Calculated properties

Crystal  System  Method  O–H bond length for the most positively charged H [Å]  Zero point energy EZP [kJ mol⁻¹]  co-ordination number of the zinc centre
aqueous [Zn(CH4N2S)(H2O)5]²⁺  octahedral, singlet, ligand bound by 1 S; ligand, in any protonation state: thiourea  B3LYP-D4/C-PCM with no outer waters  0.972  486.0  6